Computed values

We ran r2SCAN+rVV10 on the band of the N-C stretch of CH2 bonded to C and N (mixed with the N-C stretch of CH3 bonded to N; 2 modes per cell) at the reacting site after the step O-H* + O-Hf(NEtMe)3* → (O)2Hf(NEtMe)2* + HNEtMe (earlier: Hf(NEtMe)4 binds at O-H and loses NEtMe as HNEtMe) on amorphous SiO₂ surface with 4.1 OH groups per nm² (1.5 nm² per periodic cell) (remark: not checked against measurements; one small patch, and a learned potential made the glass; the product may have lower forms) and found that its IR intensity per cell with the field normal to the surface is 8.6 km/mol. We ran r2SCAN on a B_{Be}-B_{Be} pair in wurtzite beryllia (P6₃mc, #186) (charge 0, atom: B with 3 O at 1.51 to 1.69 Å and 1 B at 1.73 Å, part of the defect) and found that its ground-state Bader charge of B is 1.52 e. We ran r2SCAN with HSE06 band edges on a Si_{Sr} center in Aurivillius-phase SBT (Cmc2₁, #36) (remark: the host's gap is unsure) and found that its transition level ε(0/+2) measured from the VBM is 3.52 eV and its transition level ε(0/+2) measured down from the CBM is 0.25 eV. We ran r2SCAN on HSE06 geometries on a Li_{C} center in cubic diamond (carbon) (charge -2, spin 1/2, about C3v symmetry, nucleus: C with 4 C at 1.53 to 1.55 Å, 2.4 Å from the atom with the most spin, mean of 3 alike) and found that its ∫(ρ↑ − ρ↓) dV over the atom's Voronoi cell is 0.031 electrons. We ran r2SCAN on cleavage through a sheet of B on N sites in the (100) plane of TiN (titanium mononitride) (Fm-3m, #225) (areal density of B 2.79 per nm² (1 every 4 planar primitive cells), neutral cell, cut across a 2.12 Å interlayer gap, mixed Ti/N termination on each face) (remark: not checked against measurements) and found that its change in the work of rigid separation from the pure host value, per boron atom is 0.14 eV, its peak tensile stress in unrelaxed cleavage is 31.4 GPa and its relative change in maximum cleavage stress compared with the pristine crystal is -1.9 %. We ran r2SCAN-D4//rev-vdW-DF2 on solid C12H36ClN2SbSi4 (SMILES C[Si](C)(C)[N]([Sb]([Cl])[N]([Si](C)(C)C)[Si](C)(C)C)[Si](C)(C)C) (molecular crystal, space group P21/c, 4 formula units per primitive cell) (remark: the same calculation in rev-vdW-DF2 missed its lab check on differences between like compounds) and found that its E_sub (no ZPE or thermal corrections) is 107.7 kJ/mol, its heat of sublimation at 298 K (approximated as static energy − 2RT) is 102.8 kJ/mol and its D4 term of the sublimation energy excluding zero-point and thermal effects is 82.2 kJ/mol. We ran r2SCAN+rVV10 on r2SCAN geometries on the recoil ejection of SiCl from the surface of Si(100)-(2×1):Cl with one Cl per dimer Si atom (same velocity given to every atom of SiCl at 50° from the outward normal, random unshadowed azimuth, Si-Si bonds to the surface: 3, Si 1.94 Å beneath the highest atom, 1.18 nm² cell, T = 0 K) (remark: the same calculation in r2SCAN missed its lab check on differences between elements' cohesive energies) and found that its energy required to fully detach neutral SiCl without re-optimisation of either fragment is 6.50 eV. We ran r2SCAN on r2SCAN+rVV10 geometries on a surface Cu atom (bonded to 9 Cu, and to Zn of the adsorbate; 0.1 Å above the adsorbate-free surface's top heavy atom; one of 2 alike) beside intact adsorbed ZnEt2 on bare Cu(111) surface (coverage 0.67 × 10¹⁴ cm⁻²) (remark: at best metastable, as a reacted form is lower) and found that its ground-state Bader charge of Cu is 0.02 e and its net Bader charge of the core-ionized copper atom, core-hole charge included is 0.52 e. We ran ωB97M-V/C-PCM//B3LYP-D4 on aqueous Hf–N bond cleavage by H₂O₂ (O–O bond intact) in the HfF₃-NH₂ cluster model of an oxidized hafnium nitride surface (3 extra explicit H2O, [etchant] = 1 M, incoming ligand coordinates to the metal first) (remark: this method missed its lab check; the metal has fewer neighbors than in many solids, so may react far more easily than its film; the metal may hold too few waters; ωB97M-V's barriers on metals are below measured ones) and found that its largest free energy barrier at 25 °C measured from the reactants or any preceding minimum is 43.2 kJ/mol and its common logarithm of the transition-state theory (TST) rate per bond per second in 1 molar etchant at 25 °C is 5.2. When a C atom (in C6H18HfN3; bonded to 3 H and N; one of 6 alike) of the adsorbed product of the step O-H* + Hf(NMe2)4 → O-Hf(NMe2)3* + HNMe2 on hydroxylated ZnO(10-10) surface of wurtzite with 3.0 terminal OH, 3.0 bridging OH and 3.0 H₂O molecules per nm² (coverage 0.75 × 10¹⁴ cm⁻²) is calculated with r2SCAN ΔSCF on r2SCAN+rVV10 geometries (remark: not checked against measurements; the product may have lower forms), the C 1s CLS referenced to C bonded to 3 H and N in free Hf(NMe2)4, average of 8 like atoms is -1.01 eV, the initial state contribution to the C 1s XPS shift relative to C bonded to 3 H and N in Hf(NMe2)4 vapour, mean of 8 such atoms is -0.14 eV and the screening contribution to the C 1s CLS relative to gas-phase TDMAHf (C bonded to 3 H and N, averaged over 8 such atoms) is -0.87 eV. When the reaction Si-C + CH3OH → Si-OCH3 + H-C of one molecule with one Si-C bond in a-SiC:H with 42 at.% H (modeled as Si₄₀C₄₄H₆₀) (at one 1.88 Å bond chosen for a low-lying TS, where the attacked Si has 4 C neighbors and the leaving C has 4 Si, at 85°, 119° and 137° to the bond) is calculated with PBE0-D3(BJ) on r2SCAN+rVV10 geometries (remark: barely checked against measurements; the glass is a bond-switching model; other bonds change too; probably about 0.2 eV too low, to judge by coupled cluster on molecules; the attacked bond doesn't fully break), the TS energy (relative to the isolated molecule and bare glass) is 1.18 eV and the ΔE‡ relative to the molecule's lowest minimum beside the bond is 1.46 eV. We ran PBEsol on r2SCAN geometries on an interstitial Ta atom in amorphous hydrogenated silicon carbonitride, a-SiCN:H, containing 39 at.% H (charge q = +2, E_F − E_VBM = E_g/2, mean of the per-cell minimum-energy sites) (remark: not checked against measurements; the glass is a bond-switching model; the glass settled further in some cells) and found that its dissolution energy relative to bulk Ta is 3.82 eV and its dissolution energy with respect to a free Ta atom is -5.11 eV. When a free-standing (-111) film of 6 cation layers cut from monoclinic (P21/c) ZrO2 (bare, doped with 1 Hf for Zr per 44 Å² cell, dopants in the second cation layer) is calculated with r2SCAN+rVV10 (remark: not checked against measurements), the mean Δ bond vector, doped vs undoped, in cation layer 1 from the dopant-side face is 0.01 angstrom, the mean Δ bond vector, doped vs undoped, in cation layer 2 from the dopant-side face is 0.01 angstrom, the mean Δ bond vector, doped vs undoped, in cation layer 3 from the dopant-side face is 0.01 angstrom, the mean Δ bond vector, doped vs undoped, in cation layer 4 from the dopant-side face is 0.01 angstrom, the mean Δ bond vector, doped vs undoped, in cation layer 5 from the dopant-side face is 0.01 angstrom and the mean Δ bond vector, doped vs undoped, in cation layer 6 from the dopant-side face is 0.01 angstrom. When a Cd_{In}-Cd_{In} pair in InP (indium(III) phosphide) (q = -1, S = 1/2, approximately C_2v symmetry) is calculated with DD-PBE0 on HSE06 geometries (remark: probably depends on the cell's size), the summed spin population Σρ(Cd) is 0.05 electrons, the summed spin population Σρ(In) is 0.03 electrons and the summed spin population Σρ(P) is 0.92 electrons. We ran r2SCAN+rVV10 on HNMe2 adsorbed on hydroxylated α-Al2O3(0001), with 5.1 terminal OH and 5.1 bridging OH per nm² (coverage 0.73 per nm², reacted: C2H8N (with H from the surface, unbound)) (remark: not checked against measurements; other products may be lower) and found that its ΔE_ads, reactive, from the gas phase (exothermic < 0) is -1.95 eV. When the band of the S-H stretch of weakly hydrogen-bonded SH2 bonded to Zn (the 3rd highest in wavenumber of 4 such; one mode per cell) on sphalerite-type ZnS(110) with a 2:1 mix of molecular and dissociated (SH + H) H₂S, totaling one molecule per surface Zn (1.2 nm² per periodic cell) is calculated with rev-vdW-DF2, the harmonic vibrational frequency is 2223 cm-1.